1. Fe<sub>2</sub>Al<sub>3</sub>(001) surface in I4/mmm, t<sub>film</sub> = 14.2 Å: DFT (PBEsol) vacuum work function 3.27 eV
2. Sn<sub>2</sub>GeSi<sub>3</sub>N<sub>8</sub> in R3m, neutral vacant silicon site (VSi), supercell of 28 atoms: DD-r²SCANH (remark: doubtful: the k-points may have missed a band edge, or a crossing of bands) computed largest E<sub>g</sub> near the Fermi energy 0.422 eV, computed energy gap between occupied and unoccupied states 0.422 eV
3. Al<sub>2</sub>PAs(100) surface in Pca2<sub>1</sub>, t<sub>film</sub> = 6.8 Å: DFT (r2SCAN) electron affinity 3.83 eV
4. Pd<sub>6</sub>Ag<sub>2</sub>Cu<sub>3</sub> in R-3m, cadmium incorporated on the palladium sublattice (CdPd) (next to 3 Ag and 9 Pd), doped with 16.7% cadmium: DFT (PBEsol) density of states within about 0.4 eV of the Fermi energy 0.593 states/eV per atom
5. Li<sub>2</sub>BaMnV<sub>2</sub>O<sub>8</sub> in P-3, neutral vacant oxygen site (Va<sub>O</sub>) (4-fold site), supercell of 42 atoms: r²SCAN+rVV10 total spin magnetic moment of the cell 15 μB, maximum site-projected spin moment 4.265 μB
6. Rb<sub>2</sub>MnSe<sub>2</sub> in Ibam, sodium incorporated on the rubidium sublattice (NaRb), site fraction 1/12: DFT (r2SCAN) (remark: not the ground state) total spin magnetic moment of the cell 30 μB, maximum site-projected spin moment 4.442 μB
7. MoVC<sub>2</sub> in P-3m1: DFT-LDA (remark: without LO-TO splitting) ω<sub>max</sub>(Γ) 704 1/cm
8. Ba<sub>6</sub>IrPt<sub>2</sub> in R-3: HISS density of states within about 0.4 eV of the Fermi energy 0.548 states/eV per atom
9. Ir<sub>4</sub>CuGa<sub>3</sub> in I4/mmm: DFT (PBEsol) density of states within about 0.4 eV of the Fermi energy 0.383 states/eV per atom
10. Nb6Mo in C2/m: hybrid DFT (HSE06) computed E<sub>gap</sub> 0.00 eV
11. L12 ScIr<sub>3</sub> in Pm-3m, neutral vacant iridium site (VIr), supercell of 32 atoms: DFT (r2SCAN) density of states within about 0.4 eV of the Fermi energy 0.850 states/eV per atom
12. clinopyroxene CaFeGe<sub>2</sub>O<sub>6</sub>: DFT (PBEsol) magnetization M 0.40 μB per atom